{"compound": "ScB12", "space_group": "Fm-3m", "system": "single antimony impurity atom", "method": "r²SCAN", "remark": "it replaces Sc", "solution enthalpy at the solid solubility limit [eV]": 4.15, "volume change ΔV [Å³ per solute atom]": 6.1, "maximum binding energy between the solute and a neighbouring vacancy [eV]": 0.72}
{"compound": "alpha-Bi2O3", "system": "Zr substituting for Bi, reduced coordinates (0.46, 0.54, 0.72), position 4e", "method": "r²SCAN with HSE06 band edges", "remark": "further charges may be stable", "zero-phonon line energy E_ZPL for capture of a hole by the defect with charge -1 [eV]": 2.73, "relaxation energy for hole capture in charge state -1 [eV]": 1.37, "⟨ħω⟩ (h⁺ capture, initial q = -1) [meV]": 24, "S (Huang–Rhys, lower bound) for h⁺ capture at q = -1": 56.2, "classical barrier for nonradiative hole capture in charge state -1 [eV]": 0.34, "PL band maximum ħω_max for radiative capture of a VBM hole in charge state -1 [eV]": 1.36}
{"compound": "Ba7Al4Sb9 (001) surface", "space_group": "Pmmn", "system": "outermost layer Sb, subsurface Ba, Ba2Sb4, 2 Al and 2 Al", "method": "r²SCAN+rVV10", "isotropic surface stress f (tensile positive) [N/m]": 0.0}
{"compound": "La3NiWO6S3 (10-10) surface", "space_group": "P63/m", "system": "outermost layer 2 O, subsurface La and, on the other side, outermost layer S, subsurface S and La", "method": "r²SCAN", "mean specific surface energy [J/m^2]": 1.10, "isotropic part of the mean tensile surface stress [N/m]": 0.3}
{"compound": "Na3NdSc2Te6", "space_group": "C2/m", "system": "missing Sc atom, under the most favorable growth conditions for the defect", "method": "r²SCAN+rVV10 with HSE06 band edges", "remark": "further charges may be stable", "E_f(q = +1, EF = E_VBM) [eV]": 1.50, "E_f(q = -1, EF = E_VBM) [eV]": 2.54, "E_f(q = -2, EF = E_VBM) [eV]": 2.86, "E_f(q = -3, EF = E_VBM) [eV]": 3.48}
{"compound": "Ca3ZrSi2O9", "space_group": "P21/c", "system": "Zr-on-Si antisite defect, crystallographic site 4e at (0.17, 0.62, 0.68), synthesis conditions most favoring the defect", "method": "r²SCAN with HSE06 band edges", "E_f(q = +3, EF = E_VBM) [eV]": 0.25, "E_f(q = 0, EF = E_VBM) [eV]": 2.18, "E_f(q = -1, EF = E_VBM) [eV]": 7.71, "E_f(q = -2, EF = E_VBM) [eV]": 13.64, "E_f(q = -3, EF = E_VBM) [eV]": 19.06, "E_f(q = -4, EF = E_VBM) [eV]": 25.28}
{"compound": "ScInCl6", "space_group": "C2", "method": "r²SCAN+rVV10", "energy per unit area required to peel a layer from the bulk [meV/Å^2]": 10.8, "exfoliation energy [meV per atom]": 48, "monolayer E_vac − E_VBM [eV]": 8.55, "monolayer EA [eV]": 4.49}
{"compound": "Zn2Sn2SbAs3", "space_group": "C2", "system": "(001) surface, ending in half a plane of Sb over Zn", "method": "r²SCAN+rVV10", "Sb surface-atom displacement along the outward normal, referenced to the slab center [Å]": -0.06}
{"compound": "Ni3Si", "space_group": "Pm-3m", "system": "Ni vacancy diffusion, path: the easiest", "method": "r²SCAN on a learned potential's paths", "activation energy for migration [eV]": 1.10}
{"compound": "LaBiCu2O2S2", "space_group": "P4mm", "system": "Zr substituting for La, under the most favorable growth conditions for the defect", "method": "r²SCAN with HSE06 band edges", "defect formation energy at mid-gap [eV]": 1.67}
{"compound": "Ag2BeSnS4", "space_group": "I-4", "system": "Sb substituting for Sn", "method": "r²SCAN with HSE06 band edges", "zero-phonon line energy E_ZPL for capture of a hole by the defect with charge 0 [eV]": 1.19, "relaxation energy for hole capture in charge state 0 [eV]": 0.37, "⟨ħω⟩ (h⁺ capture, initial q = 0) [meV]": 34, "S (Huang–Rhys, lower bound) for h⁺ capture at q = 0": 10.8, "classical barrier for nonradiative hole capture in charge state 0 [eV]": 0.46, "PL band maximum ħω_max for radiative capture of a VBM hole in charge state 0 [eV]": 0.82}
{"compound": "cubic SrTiO3", "space_group": "Pm-3m", "system": "H in an interstitial position", "method": "r²SCAN with HSE06 band edges", "remark": "The perfect crystal gains by a distortion that a defect or a carrier set off in another calculation, so it is probably unstable at 0 K, and these numbers are for the undistorted form", "charge-state transition level (+/0) referenced to the VBM [eV]": 3.34, "charge-state transition level (+/0) under the CBM [eV]": 0.00}
{"compound": "ZnGa3ON3", "space_group": "P1", "system": "C substituting for O, 1a site (0.16, 0.83, 0.45), in equilibrium with the host's decomposition products", "method": "r²SCAN with HSE06 band edges", "remark": "further charges may be stable", "defect formation energy at mid-gap [eV]": 3.85}
{"compound": "ZnBe2S3", "space_group": "Fdd2", "system": "Pm substituting for Zn", "method": "r²SCAN with HSE06 band edges", "remark": "further charges may be stable", "number of unpaired electrons outside 4f shells in charge state +1": 0.00, "number of unpaired electrons outside 4f shells in charge state 0": 1}
{"compound": "PdSeO3", "space_group": "P21/m", "system": "N substituting for O, reduced coordinates (0.29, 0.25, 0.94), position 2e", "method": "r²SCAN+rVV10 with HSE06 band edges", "unpaired-spin count for q = +1": 0.00, "unpaired-spin count for q = 0": 1, "unpaired-spin count for q = -1": 0.00}
{"compound": "Ca2HfZrO6", "space_group": "P21/c", "system": "missing Hf atom", "method": "HSE", "charge-state transition level (4+/3+) referenced to the VBM [eV]": 0.20, "charge-state transition level (4+/3+) under the CBM [eV]": 5.66, "charge-state transition level (0/4-) referenced to the VBM [eV]": 1.88, "charge-state transition level (0/4-) under the CBM [eV]": 3.97}
{"compound": "Zn2SnSe4", "space_group": "I-4", "system": "missing Zn atom, site 2a: 0 0 0", "method": "r²SCAN+rVV10 with HSE06 band edges", "remark": "further charges may be stable", "photoluminescence linewidth at 300 K for recombination of a conduction-band electron with the defect in charge state -1 [eV]": 0.30}
{"compound": "rhombohedral perovskite LaGaO3", "system": "O self-interstitial", "method": "HSE", "charge-state transition level (0/2-) referenced to the VBM [eV]": 3.02, "charge-state transition level (0/2-) under the CBM [eV]": 2.45}
{"compound": "ordered In1.5Al0.5O3", "space_group": "R-3", "system": "missing Al atom, Wyckoff 3a (0, 0, 0), at the chemical potential limit that most favors the defect", "method": "r²SCAN with HSE06 band edges", "remark": "further charges may be stable", "defect formation energy at mid-gap [eV]": 6.46}
{"compound": "scheelite SrWO4", "space_group": "I41/a", "system": "N substituting for O", "method": "r²SCAN with HSE06 band edges", "remark": "further charges may be stable", "unpaired-spin count for q = +3": 0.00, "unpaired-spin count for q = +2": 1, "unpaired-spin count for q = 0": 1, "unpaired-spin count for q = -1": 0.00}
{"compound": "LaCuGe2 (131) surface", "space_group": "Cmcm", "system": "outermost layer Cu, subsurface Ge", "method": "r²SCAN", "Cu surface-atom displacement along the outward normal, referenced to the slab center [Å]": -0.46}
{"compound": "RbGd2CuSe4 (011) surface", "space_group": "Cmcm", "system": "outermost layer Se, subsurface Rb and Gd and, on the other side, outermost layer Cu, subsurface Se and Se", "method": "r²SCAN+rVV10", "mean specific surface energy [J/m^2]": 0.65, "offset of occupied surface levels above the VB edge [eV]": 0.24, "isotropic part of the mean tensile surface stress [N/m]": 0.3}
{"compound": "BaZnF4", "space_group": "Cmc21", "system": "S substituting for F, site 4a: 0 0.08 0.55", "method": "r²SCAN with HSE06 band edges", "remark": "further charges may be stable", "unpaired-spin count for q = +3": 0.00, "unpaired-spin count for q = +1": 0.00, "unpaired-spin count for q = 0": 1, "unpaired-spin count for q = -1": 0.00}
{"compound": "hexagonal La2O2S", "space_group": "P-3m1", "system": "neutral O vacancy, O-rich", "method": "r²SCAN", "unrelaxed E_form [eV]": 6.89, "total moment difference (final − initial) [μB]": 0.0}
{"compound": "2H-MoS2", "method": "r²SCAN+rVV10", "calculated direct band gap [eV]": 1.74}
{"compound": "Sr2BiInSe5", "space_group": "Cmc21", "system": "(100) surface, ending in Sr2BiInSe5 over Sr2BiInSe5, from the bulk band edges", "method": "r²SCAN+rVV10", "ionization potential [eV]": 5.1}
{"compound": "Cs2LiLuCl6", "space_group": "Fm-3m", "system": "(111) surface, ending in half a plane of Li over CsCl3", "method": "r²SCAN+rVV10", "offset of occupied surface levels above the VB edge [eV]": 0.27, "isotropic surface stress f (tensile positive) [N/m]": -0.2}
{"compound": "Cu2FeSiS4 (010) surface", "space_group": "Pmn21", "system": "outermost layer Cu2S2, subsurface SiS", "method": "r²SCAN", "γ_surf [J/m^2]": 0.3}
{"compound": "ordered ZnTe0.8S0.2", "space_group": "Imm2", "system": "S-on-Zn antisite defect, site 2a: 0 0 0", "method": "r²SCAN+rVV10 with HSE06 band edges", "remark": "further charges may be stable", "zero-phonon line energy E_ZPL for capture of a hole by the defect with charge -1 [eV]": 1.10, "relaxation energy for hole capture in charge state -1 [eV]": 0.81, "⟨ħω⟩ (h⁺ capture, initial q = -1) [meV]": 18, "S (Huang–Rhys, lower bound) for h⁺ capture at q = -1": 45.6, "classical barrier for nonradiative hole capture in charge state -1 [eV]": 0.02}
{"compound": "YRuGa3 (111) surface", "space_group": "Pm-3m", "system": "outermost layer half a plane of Y, subsurface 3 Ga", "method": "r²SCAN", "isotropic surface stress f (tensile positive) [N/m]": 2.5}
{"compound": "La2ZnRhO6", "space_group": "P21/c", "method": "r²SCAN", "shortest Rh–O bond length [Å]": 1.98, "shortest Zn–O bond length [Å]": 2.06, "shortest La–O bond length [Å]": 2.41}
{"compound": "α-PtO2", "space_group": "P63mc", "system": "Li in an interstitial position, in equilibrium with the host's decomposition products", "method": "r²SCAN+rVV10 with HSE06 band edges", "remark": "further charges may be stable", "E_f(q = +1, EF = E_VBM) [eV]": -0.46, "E_f(q = 0, EF = E_VBM) [eV]": 2.14}